Simulation summary

Calculations on an adlayer of 1,5-cyclooctadiene on the Cu(111) surface (1.41 nm² cell, cod: 1,5-cyclooctadiene) with rev-vdW-DF2 yield an electron work function at a surface coverage of 0.7 nm⁻² of 4.37 eV, a Bader net charge per adsorbed species (mean) at 0.7/nm² of 0.02 e, an electron work function at a surface coverage of 1.4 nm⁻² of 4.17 eV and a Bader net charge per adsorbed species (mean) at 1.4/nm² of -0.01 e. With rev-vdW-DF2//r²SCAN+rVV10, we obtain for Al(110) slab, initially bare, with S surface coverage of 8.9 atoms per square nanometre (0.90 nm² supercell) (remark: a rebuilt layer, which a real surface needn't reach; r2SCAN+rVV10 missed its lab check on level shifts) a work function (WF) of 4.49 eV and a work-function difference, modified minus unmodified surface of 0.23 eV. With r²SCAN+rVV10, we obtain for pseudomorphic W on Mo(100) (1 monolayer) (remark: the program warned about an electronic state; the slab's magnetism may be an artefact) a work function (WF) of 4.18 eV, a minimum first-layer–substrate Mo distance of 2.62 Å, a net Bader charge per atom of the first layer of -0.18 e, a magnitude of the Hirshfeld spin moment per top-layer atom of 0.00 Bohr magnetons and a d-band center of the top layer relative to the Fermi level of 0.19 eV. Calculations on a free-standing [100] nanowire (d = 1.21 nm) of TiSi<sub>2</sub> [Fddd] (a shortest and c longest, Ti<sub>13</sub>Si<sub>26</sub> per period, 39 atoms in total) with PBEsol on rescaled r²SCAN geometries (remark: this method missed its lab check on elements' work functions; partly reconstructed from the ideal cut) yield a WF of 4.20 eV. Calculations on a pseudomorphic Re film on the bare Ta-terminated θ-TaN(0001) surface (1 monolayer) with r²SCAN+rVV10 (remark: the slab's magnetism may be an artefact) yield a work function (WF) of 4.66 eV, a minimum first-layer–substrate Ta distance of 2.53 Å, a net Bader charge per atom of the first layer of -0.52 e, a magnitude of the Hirshfeld spin moment per top-layer atom of 0.00 Bohr magnetons and a d-band center of the top layer relative to the Fermi level of -0.61 eV. Calculations on a freestanding 1.18 nm thick membrane with (001) surface orientation, made of NbAs [I4<sub>1</sub>md] (asymmetric slab of 8 atomic layers, ordered F adlayer (8.3 atoms/nm²) on the Nb-terminated top surface) with PBEsol on rescaled r²SCAN geometries (remark: this method missed its lab check on elements' work functions) yield a mean work function φ (upper and lower surfaces) of 5.38 eV. Calculations on an adsorbed layer of CH<sub>3</sub>CH(CH<sub>3</sub>)O on Al-terminated Al<sub>3</sub>Ti(110) (supercell area of 1.4 nm²) with rev-vdW-DF2 (remark: the surface itself rearranges) yield an electron work function at a surface coverage of 5.7 nm⁻² of 2.98 eV. With RPBE//r²SCAN+rVV10, we obtain for initially clean TiN(100) with 1.4 nm⁻² N exchanged for O (0.71 nm² supercell) a work function (WF) of 2.54 eV and a work-function difference, modified minus unmodified surface of -0.09 eV. Calculations on a freestanding 0.66 nm thick membrane with (111) surface orientation, made of ZrN [Fm-3m] (5 atomic layers, symmetric Zr termination) with PBEsol on rescaled r²SCAN geometries (remark: this method missed its lab check on elements' work functions) yield a WF of 4.34 eV. With rev-vdW-DF2, we obtain for surface-bound CHC on the (321) facet of molybdenum (supercell area of 1.11 nm²) an electron work function at a surface coverage of 9.0 nm⁻² of 4.04 eV, a Bader net charge per adsorbed species (mean) at 9.0/nm² of -1.13 e, an electron work function at a surface coverage of 10.8 nm⁻² of 3.71 eV and a Bader net charge per adsorbed species (mean) at 10.8/nm² of -0.96 e. Calculations on a freestanding 0.66 nm thick membrane with (100) surface orientation, made of CoSi [P2<sub>1</sub>3] (thickness 12 atomic layers, each face terminated by Co and Si and cut 0.87 Å above the subsurface Co/Si layer, ordered F adatoms on the top face only, areal density 5.2 nm⁻²) with DFT (r2SCAN) (remark: this method missed its lab check on elements' work functions; magnetic here, unlike the bulk, perhaps spuriously) yield a mean work function φ (upper and lower surfaces) of 5.33 eV. Calculations on a freestanding 0.64 nm thick membrane with (110) surface orientation, made of AlIr [Pm-3m] (thickness: 3 atomic layers, adsorbate: O (ordered, top side only), coverage: 7.9 atoms/nm²) with DFT (r2SCAN) (remark: this method missed its lab check on elements' work functions) yield a mean work function φ (upper and lower surfaces) of 5.49 eV.